Computed values

compound; space group; case; functional; remark; result; measured
YHfB4; P6/mmm; -; PBEsol; without LO-TO splitting; highest Γ-point phonon frequency 771 cm⁻¹; -
HfAuIn; Cmcm, no. 63; -; LDA; -; computed bandgap 0.00 eV; -
Cu3AuIn8; Pm-3m, no. 221; -; LDA; doubtful: it includes the strain energy of another functional's geometry; ΔH_mix relative to AuIn2 (Fm-3m) and CuIn2 (Fm-3m) 1.639 meV atom⁻¹; -
La3In2; I4/mmm, no. 139; -; MS0; -; volume per atom 31.0 Å^3/atom; -
Ca2In2S5; P-3m1, no. 164; under biaxial strain of -0.8% in the (0001) plane; rVV10; -; softest optical mode frequency at q = 0 (negative if unstable) 28.91 cm⁻¹; -
CrPdFe4; F-43m; -; AM05; doubtful: it includes the strain energy of another functional's geometry; ΔEf 0.37 eV atom⁻¹; -
KPbSb; P4/nmm, no. 129; -; PET-OMAD-S (machine-learned potential); without LO-TO splitting; highest Γ-point phonon frequency 107 cm⁻¹; -
Zn2PtO4; Cmmm; -; PBEsol; -; volume per atom 11.4 Å^3/atom; -
LiSrTlCl6; P312, no. 149; -; LDA; -; harmonic mean of the directional hole effective masses 1.348 m_e; -
Ca2Pd2Sn; Immm, no. 71; -; MACE-MPA-0 (machine-learned potential); -; "arithmetic mean of the Voigt and Reuss shear moduli 24.54 GPa; aggregate Young's modulus Y (VRH) 64.21 GPa; VRH Poisson's ratio 0.308; longitudinal sound speed in the polycrystalline material 3.895 km/s; vt (polycrystal) 2.051 km/s; Debye temperature from elastic wave velocities 238.6 K"; -
Hg2SnSiP4; I-4, no. 82; -; PBEsol+D3; -; harmonic mean of the directional hole effective masses 0.169 m_e; -
Rh2CuSi; Fm-3m; -; PBEsol; -; "DOS near EF (about ±0.2 eV) 0.378 states/eV per atom; mean Fermi speed 5.298 10⁵ m/s"; -
tin selenide; P3m1, no. 156; (0001) biaxial strain, ε∥ = +2.4%, ε⊥ = 0; rMS-RPBEl; -; computed direct gap Eg,dir 1.030 eV; unstrained SnSe (orthorhombic, Pnma): smallest direct gap = 1.2 eV (300 K)
Cs2KRbTe2; P-4m2, no. 115; -; HSE06; -; conduction-band effective mass 0.32 m_e; -
SrPdIn; C2/m, no. 12; -; AM05; -; DOS near EF (about ±0.2 eV) 0.597 states/eV per atom; -
LaNi2P2; I4/mmm, no. 139; at 6 gigapascals; WC; -; DOS near EF (about ±0.2 eV) 0.362 states/eV per atom; -